Simulation summary

Task: estimate the DFT (r2SCAN) result for substitutional Rh on the Cu site (Rh_Cu) in theta-Al2Cu (remark: not checked against measurements).
Answer: algebraically smallest eigenvalue of Pij, the elastic dipole tensor (positive if the crystal expands) 2.2 eV, median of the three elastic dipole tensor eigenvalues (positive when the crystal tends to expand) 2.2 eV and highest principal component of the elastic dipole tensor, P_max (positive for expansion of the host) 2.6 eV

Q: What does DD-r²SCAN give for interstitial Cl in diamond cubic Si (space group Fd-3m) (in its lowest form at each charge)?
A: The lowest eigenvalue of the elastic dipole tensor in charge state 0 (positive for lattice expansion) is 5.1 eV, the intermediate principal elastic dipole component, charge 0 (sign convention: positive = expansive) is 6.9 eV and the maximum eigenvalue of the elastic dipole tensor Pij for q = 0 (positive = expansive) is 22.7 eV.

Q: What does DFT (r2SCAN) give for a Co interstitial (Co_i) in m-HfO2 (ground-state configuration in each charge state) (remark: the supercell may bias an open shell's anisotropy; not checked against measurements)?
A: The lowest eigenvalue of the elastic dipole tensor in charge state +3, with the Fermi level at the VBM (positive for lattice expansion) is 1.4 eV, the intermediate principal value of the force dipole tensor (elastic dipole, positive for dilation of the crystal) in the +3 charge state, EF at the valence band top is 9.9 eV and the highest principal component of the elastic dipole tensor, P_max (charge state +3, Fermi level at the valence band maximum, positive for expansion of the host) is 15.7 eV.

Task: estimate the DFT (r2SCAN) result for the B–vacancy complex (B_Al–V_N) in wurtzite AlN (space group P63mc) (ground-state configuration in each charge state) (remark: not checked against measurements).
Answer: lowest eigenvalue of the elastic dipole tensor in charge state +1, with the Fermi level at the VBM (positive for lattice expansion) -19.1 eV, intermediate principal value of the force dipole tensor (elastic dipole, positive for dilation of the crystal) in the +1 charge state, EF at the valence band top -12.3 eV and highest principal component of the elastic dipole tensor, P_max (charge state +1, Fermi level at the valence band maximum, positive for expansion of the host) -1.6 eV

Task: estimate the hybrid DFT (HSE06) result for substitutional Ru on the Si site (Ru_Si) in 4H-SiC (ground-state configuration in each charge state) (remark: not checked against measurements).
Answer: lowest eigenvalue of the elastic dipole tensor in charge state 0 (positive for lattice expansion) 7.2 eV, intermediate principal elastic dipole component, charge 0 (sign convention: positive = expansive) 7.2 eV and maximum eigenvalue of the elastic dipole tensor Pij for q = 0 (positive = expansive) 7.5 eV

Q: What does hybrid DFT (HSE06) give for In on Zn's site in InGaZnO4 (space group P2/m) (with its cations ordered, in its lowest form at each charge) (remark: not checked against measurements)?
A: The lowest eigenvalue of the elastic dipole tensor in charge state +1, with the Fermi level at the VBM (positive for lattice expansion) is 5.5 eV, the intermediate principal value of the force dipole tensor (elastic dipole, positive for dilation of the crystal) in the +1 charge state, EF at the valence band top is 7.8 eV and the highest principal component of the elastic dipole tensor, P_max (charge state +1, Fermi level at the valence band maximum, positive for expansion of the host) is 11.8 eV.

Q: What does DD-r²SCAN give for the Li–F complex (Li_Ga–F_i) in wurtzite GaN (ground-state configuration in each charge state) (remark: the pair may not be bound; not checked against measurements)?
A: The lowest eigenvalue of the elastic dipole tensor in charge state -3, with the Fermi level at the VBM (positive for lattice expansion) is 11.9 eV, the intermediate principal value of the force dipole tensor (elastic dipole, positive for dilation of the crystal) in the -3 charge state, EF at the valence band top is 13.0 eV and the highest principal component of the elastic dipole tensor, P_max (charge state -3, Fermi level at the valence band maximum, positive for expansion of the host) is 21.3 eV.

Q: What does hybrid DFT (HSE06) give for F on O's site next to a vacancy of Ga in beta-Ga2O3 (space group C2/m) (in its lowest form at each charge) (remark: the supercell may bias an open shell's anisotropy; not checked against measurements)?
A: The lowest eigenvalue of the elastic dipole tensor in charge state 0 (positive for lattice expansion) is -8.3 eV, the intermediate principal elastic dipole component, charge 0 (sign convention: positive = expansive) is 0.2 eV and the maximum eigenvalue of the elastic dipole tensor Pij for q = 0 (positive = expansive) is 4.3 eV.

Task: estimate the hybrid DFT (HSE06) result for the F–vacancy complex (F_O–V_Si) in α-quartz SiO2 (space group P3221) (ground-state configuration in each charge state) (remark: the supercell may bias an open shell's anisotropy; not checked against measurements).
Answer: lowest eigenvalue of the elastic dipole tensor in charge state 0 (positive for lattice expansion) -15.1 eV, intermediate principal elastic dipole component, charge 0 (sign convention: positive = expansive) 4.9 eV and maximum eigenvalue of the elastic dipole tensor Pij for q = 0 (positive = expansive) 9.0 eV

Q: What does hybrid DFT (HSE06) give for N on P's site next to a vacancy of In in zinc-blende InP (space group F-43m) (in its lowest form at each charge)?
A: The lowest eigenvalue of the elastic dipole tensor in charge state -3, with the Fermi level at the VBM (positive for lattice expansion) is -15.7 eV, the intermediate principal value of the force dipole tensor (elastic dipole, positive for dilation of the crystal) in the -3 charge state, EF at the valence band top is -15.7 eV and the highest principal component of the elastic dipole tensor, P_max (charge state -3, Fermi level at the valence band maximum, positive for expansion of the host) is -10.0 eV.

Task: estimate the DD-r²SCAN result for the vacancy–H complex (V_O–H_i) in rutile SnO2 (ground-state configuration in each charge state) (remark: the pair may not be bound; not checked against measurements).
Answer: lowest eigenvalue of the elastic dipole tensor in charge state +3, with the Fermi level at the VBM (positive for lattice expansion) -1.2 eV, intermediate principal value of the force dipole tensor (elastic dipole, positive for dilation of the crystal) in the +3 charge state, EF at the valence band top 8.1 eV and highest principal component of the elastic dipole tensor, P_max (charge state +3, Fermi level at the valence band maximum, positive for expansion of the host) 11.7 eV